- B2 WTa(110) surface, 11.5 Å thin film: LDA near-Fermi-level density of states (DOS, window half-width ≈ 0.2 eV) 0.802 states/eV per atom
- CoAgAl2 in P4/mmm: PBE near-Fermi-level density of states (DOS, window half-width ≈ 0.2 eV) 0.319 states/eV per atom, mean carrier speed at the Fermi energy 6.846 10⁵ m/s, spin polarisation in the vicinity of the Fermi level 13.71 %, largest local magnetic moment (spin contribution) 0.539 Bohr magnetons
- CuSnO2 in P4mm, No. 99: PBEsol+D3(BJ) near-Fermi-level density of states (DOS, window half-width ≈ 0.2 eV) 0.434 states/eV per atom, mean carrier speed at the Fermi energy 3.400 10⁵ m/s
- Zr2CS MAX phase(11-20) surface, 6.8 Å thin film: r2SCAN near-Fermi-level density of states (DOS, window half-width ≈ 0.2 eV) 0.502 states/eV per atom
- MoWGe2Si2(010) surface in Cm, No. 8, 8.2 Å thin film: PBE near-Fermi-level density of states (DOS, window half-width ≈ 0.2 eV) 0.623 states/eV per atom
- theta-TaN in P-6m2, (11-20) surface, 10.3 Å film: PBE near-Fermi-level density of states (DOS, window half-width ≈ 0.2 eV) 0.442 states/eV per atom
- CuAu6(11-20) surface in R-3m, No. 166, 4.4 Å thin film: PBE (remark: doubtful) near-Fermi-level density of states (DOS, window half-width ≈ 0.2 eV) 0.309 states/eV per atom
- Zr3Hf2C2N3(010) surface in Immm, No. 71, 6.8 Å thin film: PBEsol near-Fermi-level density of states (DOS, window half-width ≈ 0.2 eV) 0.242 states/eV per atom
- B20 NiSi(001) surface in P2_13, No. 198, 6.7 Å thin film: r2SCAN near-Fermi-level density of states (DOS, window half-width ≈ 0.2 eV) 0.357 states/eV per atom
- AlIn2NSb2(100) surface in I-4m2, No. 119, 4.1 Å thin film: PBEsol near-Fermi-level density of states (DOS, window half-width ≈ 0.2 eV) 0.161 states/eV per atom
- MoGeSi(110) surface in I4mm, No. 107, 6.9 Å thin film: revPBE near-Fermi-level density of states (DOS, window half-width ≈ 0.2 eV) 0.677 states/eV per atom
- Sn3Y(111) surface in Pm-3m, No. 221, 5.3 Å thin film: LDA (remark: doubtful) near-Fermi-level density of states (DOS, window half-width ≈ 0.2 eV) 0.527 states/eV per atom